DFT results

formula & space group & system & functional & remark & specific surface energy [J/m^2] \\
\hline
SnTe5 & P2/m & (100) surface, 11.0 Å film & LDA & doubtful: it includes the strain energy of another functional's geometry & 0.44 \\